DFT results

| compound | symmetry | case | theory | N(E) within ~0.4 eV of EF [states/eV per atom] |
|---|---|---|---|---|
| orthorhombic Al1 Ga5 Mg6 | No. 71 | - | DFT-PBEsol | 0.354 |
| tetragonal Ir2 Si2 Sr1 | No. 139 | neutral interstitial N, cell size N_atoms = 25 | mBEEF | 0.299 |
| tetragonal Cu1 Pd6 Pt1 | No. 123 | Ag at the Cu position, 1 of 4 replaced | v2-sregTM | 1.466 |
| ScPd4As2 | P42/mnm | - | hybrid DFT (HSE06) | 0.414 |
| trigonal C1 Si5 | No. 164 | neutral vacancy on the C sublattice, cell size N_atoms = 36 | DFT (LDA) | 0.174 |
| monoclinic Ir1 Sb5 Zr10 | No. 5 | - | DFT-PBEsol | 0.795 |
| SnGeTe3 | P-31m | neutral Te-on-Sn antisite, 30-atom cell | MS-PBEl | 0.287 |
| tetragonal Ag9 Al2 Zn1 | No. 123 | Pt at the Ag position (site 3 of 4), 1 of 18 replaced | MGGAC | 0.296 |
| hexagonal Al3 Mg2 Ni1 | No. 194 | - | hybrid DFT (HSE06) | 0.252 |
| rhombohedral Nb1 O6 Pb2 Zr1 | No. 160 | In at the Pb position (site 1 of 2), 1 of 8 replaced | hybrid DFT (HSE06) | 0.256 |
| CuFe2S3 | Pnma | - | DFT (LDA) | 0.739 |
| tetragonal Ca1 Ga3 Zn1 | No. 119 | - | WC | 0.223 |